## monoclinic tungsten(IV) oxide (WO2) (space group P2_1/c, #14)
PBE results
⟨d_NN⟩ (W site, 7-fold coordination): 2.090 angstrom